## Dy2InTe [Cmcm], neutral In vacancy
r²SCAN+rVV10 results
remark: 4f moments left out
M_tot(with vacancy) − M_tot(pristine): 0.00 μ_B

## ZnGaAsS [R3m], neutral vacant zinc site (Va_Zn)
DFT (r2SCAN) results
M_tot(with vacancy) − M_tot(pristine): 0.00 μ_B

## SrCu4Ag [Cmmm], neutral vacant copper site (Va_Cu)
DFT (r2SCAN) results
M_tot(with vacancy) − M_tot(pristine): 0.00 μ_B

## NdTa2N4 [Pnma], neutral vacant nitrogen site (Va_N)
DFT (r2SCAN) results
remark: 4f moments left out
M_tot(with vacancy) − M_tot(pristine): 0.00 μ_B

## V2FeB2 [P4/mbm], neutral vacant iron site (Va_Fe)
DFT (r2SCAN) results
M_tot(with vacancy) − M_tot(pristine): 2.69 μ_B

## ZrTa2C3 [Immm], neutral C vacancy
DFT (r2SCAN) results
M_tot(with vacancy) − M_tot(pristine): 0.00 μ_B

## Mg2CoV2O8 [Cmce], neutral vacant oxygen site (Va_O)
r²SCAN+U results
M_tot(with vacancy) − M_tot(pristine): 2 μ_B

## Ni3In7 [Im-3m], neutral vacant nickel site (Va_Ni)
DFT (r2SCAN) results
M_tot(with vacancy) − M_tot(pristine): 0.00 μ_B

## Ti5TaN6 [C2/m], neutral vacant nitrogen site (Va_N)
DFT (r2SCAN) results
M_tot(with vacancy) − M_tot(pristine): 0.00 μ_B

## Fe2Pd6Cu [Fmmm], neutral Fe vacancy
DFT (r2SCAN) results
M_tot(with vacancy) − M_tot(pristine): -3.64 μ_B

## Sr2Pd3In [R-3m], neutral vacant palladium site (Va_Pd)
DFT (r2SCAN) results
M_tot(with vacancy) − M_tot(pristine): 0.00 μ_B

## α-MnMoO4 [C2/m], neutral Mo vacancy
DFT (r2SCAN) results
M_tot(with vacancy) − M_tot(pristine): 2 μ_B

## AgGa2AsSe2 [I-4m2], neutral vacant silver site (Va_Ag)
r²SCAN+rVV10 results
M_tot(with vacancy) − M_tot(pristine): 0.00 μ_B

## Li4OCl2 [I4/mmm], neutral vacant lithium site (Va_Li)
DFT (r2SCAN) results
M_tot(with vacancy) − M_tot(pristine): 1 μ_B

## HgThN [P21/m], neutral vacant nitrogen site (Va_N)
DFT (r2SCAN) results
M_tot(with vacancy) − M_tot(pristine): 0.00 μ_B

## L12 YPd3 [Pm-3m], neutral vacant palladium site (Va_Pd)
DFT (PBEsol) results
M_tot(with vacancy) − M_tot(pristine): 0.00 μ_B

## ZnMn2O4 [I41/amd], neutral vacant manganese site (Va_Mn)
r²SCAN+U results
M_tot(with vacancy) − M_tot(pristine): 5 μ_B

## CaAs2O6 [P-31m], neutral O vacancy
DFT (r2SCAN) results
M_tot(with vacancy) − M_tot(pristine): 0.00 μ_B

## CuAu-ordered CuInTe2 [P-4m2], neutral Cu vacancy
r²SCAN+rVV10 results
M_tot(with vacancy) − M_tot(pristine): 0.00 μ_B

## Sc3Ni4Si4 [Immm], neutral vacant nickel site (Va_Ni)
DFT (r2SCAN) results
M_tot(with vacancy) − M_tot(pristine): 0.00 μ_B

## YAgTe2 [P-421m], neutral Ag vacancy
DFT (r2SCAN) results
M_tot(with vacancy) − M_tot(pristine): 0.00 μ_B

## TiNbC2 [R-3m], neutral vacant carbon site (Va_C)
DFT (r2SCAN) results
M_tot(with vacancy) − M_tot(pristine): 0.00 μ_B

## YHf5N6 [C2/m], neutral vacant nitrogen site (Va_N)
DFT (r2SCAN) results
M_tot(with vacancy) − M_tot(pristine): 0.00 μ_B

## Ba4Lu6O13 [Iba2], neutral O vacancy
DFT (r2SCAN) results
M_tot(with vacancy) − M_tot(pristine): 0.00 μ_B

## ZrTi3N [Pm-3m], neutral vacant nitrogen site (Va_N)
DFT (r2SCAN) results
M_tot(with vacancy) − M_tot(pristine): 0.00 μ_B

## Zn2FeCr3O8 [R-3m], neutral vacant oxygen site (Va_O)
r²SCAN+U results
M_tot(with vacancy) − M_tot(pristine): 0.00 μ_B

## CaY2Ge4O12 [Cmme], neutral vacant oxygen site (Va_O)
hybrid DFT (HSE06) results
M_tot(with vacancy) − M_tot(pristine): 0.00 μ_B

## Mg2Ag6Al [P42/mnm], neutral vacant magnesium site (Va_Mg)
DFT (r2SCAN) results
M_tot(with vacancy) − M_tot(pristine): 0.00 μ_B

## LiCrTi2N4 [Imma], neutral vacant nitrogen site (Va_N)
DFT (r2SCAN) results
M_tot(with vacancy) − M_tot(pristine): 0.91 μ_B

## AgZn2AlTe4 [I-42m], neutral vacant silver site (Va_Ag)
r²SCAN+rVV10 results
M_tot(with vacancy) − M_tot(pristine): 0.00 μ_B

## CdZnSe2 [P-4m2], neutral Se vacancy
r²SCAN+rVV10 results
M_tot(with vacancy) − M_tot(pristine): 0.00 μ_B

## RbPt2S3 [R-3m], neutral vacant platinum site (Va_Pt)
DFT (r2SCAN) results
M_tot(with vacancy) − M_tot(pristine): 0.00 μ_B